DFT results

* Mo1 Pt3 (Pmmm, No. 47): MS-B86bl volume 15 Å³/atom